We ran ωB97M-V//ωB97X-D3(BJ) on the gas-phase dissociation AlF3(NHMe2)⁻ (in loosely held pieces) → AlF2(NHMe2) + F⁻ (remark: not checked against measurements; the ion is at best metastable; a dipole-bound anion wouldn't show in this basis) and found that its dissociation energy at 0 K is 3.16 eV.